LAK with a full core hole on r²SCAN geometries run on InGaZnO4 quenched into the amorphous state at 270 K ps⁻¹, O atom (neighbours Ga at 1.83 Å (which has 4 O), Ga at 1.93 Å (5 O), Ga at 2.08 Å (5 O)), melt-quench model no. 5, without defects, 1 eV smearing, energy calibration from the experimental ZnO peak position (remark: such values missed their lab check; a learned potential made the glass) finished: O K-edge absorption onset at a cross section of 0.25 Mb = 532.18 eV, centre of gravity of the oxygen K-edge X-ray absorption spectrum over 528–548 eV = 538.78 eV, O K-edge XANES peak energy (peak 1 of 3) = 534.2 eV, E_peak (O K-edge XAS, 2nd of 3 peaks) = 536.1 eV, energy of the 3rd of 3 peaks in the O K-edge XAS spectrum = 539.7 eV